Computed values

Compound & Symmetry & System & Theory & Remark & Result \\
\hline
Cs2CO3 & No. 14 & - & HSE06 & - & calculated widest gap near the Fermi level 5.048 eV; calculated gap between filled and empty levels 5.048 eV \\
Ir2B3 & P63/mmc & (10-10) surface, 10.7 Å film & LDA & - & density of states within about 0.2 eV of the Fermi level 0.258 states/eV per atom \\
Ga6P3As2Sb & No. 6 & neutral vacant As site (site 2 of 2), pure-element reservoirs, 24-atom supercell & r²SCAN & - & formation energy 3.44 eV \\
Fe2SrO6 & No. 162 & - & HSE06 & not the ground state; doubtful & calculated band gap 2.35 eV \\